compound & theory & Poisson's ratio (Hill average) & longitudinal speed of sound in a polycrystal [km/s] & transverse speed of sound in a polycrystal [km/s] & elastic Debye temperature [K] \\
\hline
NaCl-type PaN & r²SCAN & 0.315 & 5.208 & 2.708 & 364.9 \\